* ordered Zn2Si0.5Ge0.5O4 (space group F-43m, cubic): TASK hole effective mass (harmonic mean over directions) 1.226 m_0